monoclinic KNbSI$_{4}$ (C2) | HSE06 hybrid DFT | calculated smallest direct gap 1.94 eV | mass per unit volume 3.87 g/cm³ | formation energy with respect to competing phases 44 meV atom⁻¹
Lu4Al2O9 (P21/c) | HSE06 hybrid DFT | calculated smallest direct gap 5.76 eV | bandgap calculated with spin–orbit coupling (SOC) 5.73 eV | mass per unit volume 7.64 g/cm³ | formation energy with respect to competing phases 30 meV atom⁻¹